DFT results

Q: What does PBE give for WMo2 (I4/mmm) (on the lattice of TiMo2)?
A: The calculated band-gap energy is 0.00 eV.

Task: estimate the r2SCAN result for beta1-AlCu₃ (#225).
Answer: volume 12.1 Å³/atom